Q: What does r2SCAN+U give for RbGdNiO3 in Cmcm?
A: The NN Ni–O separation is 1.91 Å, the NN Gd–O separation is 2.31 Å and the NN Rb–O separation is 2.99 Å.

Q: What does r2SCAN+rVV10 give for Na3Dy2YTe6 in C2/m, monoclinic?
A: The formation energy is -1.57 eV/atom.

Q: What does r2SCAN give for NiPt3Al4 in R3?
A: The mean atomic volume is 14.0 Å^3/atom.

Q: What does r2SCAN+U+rVV10 give for (VO)2F4·3H2O in C2/c?
A: The Neel temperature is 3.1 K, the magnetic transition temperature from mean-field theory (MFT) is 9.8 K, the Curie–Weiss temperature is -6.0 K, the magnon band width is 6.1 meV, the highest magnon speed is 1.7 km s⁻¹ and the lowest magnon propagation speed is 0.37 km s⁻¹.

Task: estimate the r2SCAN result for Ba2Rh3Ir2B4 in Fmmm, orthorhombic (remark: metallic, and in good metals electrons carry most of the heat).
Answer: Pugh ratio (K/G) 1.91, longitudinal wave velocity 5.16 km s⁻¹, transverse sound velocity 2.86 km s⁻¹, Debye sound velocity v_D 3.19 km s⁻¹, Θ_D 384 K and minimum lattice thermal conductivity κ_min 0.99 W/m-K

Q: What does r2SCAN give for LiCeOTe in P4/nmm?
A: The per-atom electron population of the occupied Ce(5d) states is 1.3, the band center ε_5d − E_VBM of occupied Ce states is -4.64 eV, the per-atom electron population of the occupied Ce(4f) states is 1.2, the band center ε_4f − E_VBM of occupied Ce states is -0.40 eV, the per-atom electron population of the occupied O(2p) states is 4.7 and the band center ε_2p − E_VBM of occupied O states is -4.61 eV.

Q: What does r2SCAN give for CuInHfS4 in Imma, orthorhombic?
A: The NN Cu–S separation is 2.31 Å, the NN Hf–S separation is 2.55 Å and the NN In–S separation is 2.59 Å.

Task: estimate the r2SCAN result for Mg2TaPd3Sb3 in Cc, monoclinic.
Answer: energy separation ΔE to the next valence band 0.04 eV

Task: estimate the r2SCAN result for MgCu4As2 in P42/mnm, tetragonal.
Answer: colour parameter L* 79, a* -7, b* coordinate in CIELAB colour space 0.00 and CIELAB chroma C* 7

Q: What does r2SCAN give for MgRh2ZnGa2 in P-3m1?
A: The shear elastic modulus is 39.9 GPa, the tensile modulus is 109 GPa, the Poisson's ratio (μ) is 0.37, the calculated density is 8.38 g cm⁻³, the bulk modulus of elasticity is 135 GPa and the Ranganathan–Ostoja-Starzewski anisotropy index is 6.0.

Task: estimate the r2SCAN result for La5Rh2Au5 in C2/m, monoclinic.
Answer: density of states at the Fermi level with spin-orbit coupling 0.58 per eV per atom

Task: estimate the r2SCAN result for AuCr2Se4 in Fd-3m, cubic.
Answer: Au local moment -0.11 μB, Cr local moment 2.90 μB and Se local moment -0.16 μB

Q: What does r2SCAN give for ordered YMg0.25Zn0.75 in Pmmm, orthorhombic?
A: The elastic stiffness constant C11 is 89.3 GPa, the elastic stiffness constant C12 is 42.9 GPa, the elastic stiffness constant C13 is 46.7 GPa, the elastic stiffness constant C22 is 110 GPa, the elastic stiffness constant C23 is 17.6 GPa and the elastic stiffness constant C33 is 112 GPa.

Q: What does r2SCAN give for AgCuF3 in C2/m, monoclinic?
A: The electron effective mass along [001] is 5.3 m0 and the electron effective mass m_e* along the b direction is 5.9 m0.

Task: estimate the r2SCAN result for Tl3As2F9 in P-3m1, trigonal.
Answer: NN As–F separation 1.84 Å and NN Tl–F separation 2.91 Å

Task: estimate the HSE06 result for CsBi(SeO4)2 in R-3.
Answer: computed band gap E_g 4.83 eV